First-principles data

Calculations on Cs2Sn3I8 (C2/m) with DFT-HSE06 yield a calculated Eg of 2.71 eV. Calculations on Pd5AuTe (P4/mmm) with DFT-r2SCAN yield a B0 of 149 GPa. Calculations on Ag2(NO3)I (P2_12_12_1) with DFT-HSE06 yield a calculated Eg of 2.81 eV. With DFT-r2SCAN, we obtain for the (10-11) surface plane of Hf3Ti2Sb3 (P6_3/mcm) a surface energy γ of 1.30 J m-2. Calculations on the (-311) surface plane of Ge15TaTe8Se8 (P1) with DFT-r2SCAN yield a surface energy γ of 0.10 J m-2. Calculations on TmCuGa3 (I4mm) with DFT-r2SCAN yield a shear modulus μ of 55 GPa and a Young's modulus E of 140 GPa. Calculations on Mn4Co8Ga3Si (Pm-3m) with DFT-r2SCAN yield a net spin moment of 1.10 μ_B/atom. With DFT-HSE06, we obtain for Dy6MoO12 (R-3) (remark: 4f levels left out) a calculated smallest valence-to-conduction band separation at the same k-point of 3.58 eV and a calculated band-gap energy (incl. SOC) of 3.50 eV.